{"formula": "Cu", "sg": "I4/mmm", "xc": "PBE", "mean density of states in a window of roughly ±0.2 eV centred on E_F [states/eV per atom]": 0.315, "mean Fermi speed [10⁵ m/s]": 10.76}
{"formula": "Ag5NiSn2", "sg": "Pmm2", "case": "+2.4% uniaxial strain along [001]", "xc": "LAK", "mean density of states in a window of roughly ±0.2 eV centred on E_F [states/eV per atom]": 0.376, "uniaxial stress σ (positive in tension) [GPa]": 1.333}
{"formula": "WTa", "sg": "Cmmm, No. 65", "xc": "AM05", "mean density of states in a window of roughly ±0.2 eV centred on E_F [states/eV per atom]": 0.680, "mean Fermi speed [10⁵ m/s]": 6.941}
{"formula": "TaTiSiGe", "sg": "Pmn2₁, No. 31", "xc": "LDA", "mean density of states in a window of roughly ±0.2 eV centred on E_F [states/eV per atom]": 0.637}
{"formula": "Sn₂In₂AuSb", "sg": "R3m, No. 160", "case": "under biaxial strain of +2.4% in the (0001) plane, other dimensions fixed", "xc": "rev-vdW-DF2", "mean density of states in a window of roughly ±0.2 eV centred on E_F [states/eV per atom]": 0.489, "mean in-plane stress σ_∥ (positive = tensile) [GPa]": 1.642}
{"formula": "SnGe", "sg": "F-43m", "xc": "MS2", "mean density of states in a window of roughly ±0.2 eV centred on E_F [states/eV per atom]": 0.019}
{"formula": "VTa₄C₅", "sg": "R3̄m, No. 166", "case": "under biaxial strain of +2% in the (0001) plane, other dimensions fixed", "xc": "optB88-vdW", "mean density of states in a window of roughly ±0.2 eV centred on E_F [states/eV per atom]": 0.419}
{"formula": "MoHf₃N₂", "sg": "Amm2, No. 38", "case": "in the Hf₃ZrN₂ lattice", "xc": "PBEsol", "mean density of states in a window of roughly ±0.2 eV centred on E_F [states/eV per atom]": 0.548}